Computed values

r²SCAN gives strontium chromium oxide (Sr₂CrO₅) [C2/m] a formation energy of -2.6 eV/atom.
r²SCAN predicts that SrRu₂AsP [I4mm] has a formation energy of -0.9 eV/atom.
r²SCAN predicts that intermetallic Zr₃RhAl₃ [Cmcm] has a formation energy of -0.6 eV/atom.
r²SCAN+rVV10 gives C16H12Cl2F2N2 [P21/c] a formation energy of -0.1 eV/atom.
r²SCAN gives intermetallic Zr₆CoNi [Amm2] a formation energy of -0.2 eV/atom.
r²SCAN predicts that sodium uranium tantalum nitride (Na₃U₃TaN₈) [R3̄m] has a formation energy of -1.2 eV/atom.
r²SCAN+rVV10 predicts that silver bismuth magnesium telluride (AgBiMgTe₃) [P2₁/m] has a formation energy of -0.4 eV/atom.
r²SCAN predicts that lanthanum ytterbium oxide (LaYbO₃) [Pnma] has a formation energy of -3.6 eV/atom.
r²SCAN gives intermetallic Fe₂Co [P3̄m1] a formation energy of -0.1 eV/atom.
r²SCAN+U gives chromium zirconium titanium oxide (CrZrTiO₆) [P4₂nm] a formation energy of -3.0 eV/atom.
r²SCAN gives Rb2GeTe3O12 [R-3m] a formation energy of -1.4 eV/atom.
r²SCAN gives lithium yttrium plutonium oxide (Li₂YPuO₆) [R3̄] a formation energy of -2.7 eV/atom.
r²SCAN gives manganese nickel germanide (MnNi₆Ge) [P4/mmm] a formation energy of -0.2 eV/atom.
r²SCAN gives intermetallic La₂ZnAl₃ [Fmmm] a formation energy of -0.5 eV/atom.
r²SCAN gives bismuth magnesium oxide (Bi₄MgO₈) [P1] a formation energy of -1.4 eV/atom.
r²SCAN predicts that Heusler Fe₂TiGe has a formation energy of -0.3 eV/atom.
r²SCAN gives CsAg₂(SeO₃)₂ [P1̄] a formation energy of -0.8 eV/atom.
r²SCAN gives intermetallic Pd₂PtZn₉ [P1̄] a formation energy of -0.3 eV/atom.
r²SCAN+rVV10 gives CeTeS [Pnma] a formation energy of -1.8 eV/atom.
r²SCAN gives TbNiC2 [Amm2] a formation energy of -0.5 eV/atom.
r²SCAN+rVV10 gives C₇H₅ClN₄O [P2₁/c] a formation energy of 0.1 eV/atom.
r²SCAN predicts that scandium iridium gallium boride (Sc₂Ir₅GaB₂) [P4/mbm] has a formation energy of -0.9 eV/atom.
r²SCAN+rVV10 gives C₁₇H₁₅BrN₂O₃ [P1̄] a formation energy of -0.1 eV/atom.
r²SCAN+rVV10 predicts that Cs2Hg6S7 [P42nm] has a formation energy of -0.5 eV/atom.